compound	symmetry	theory	magnetisation [T]	spin polarisation at Fermi level [%]
Ag5OF4	I4/m, no. 87	r2SCAN	0.082	-84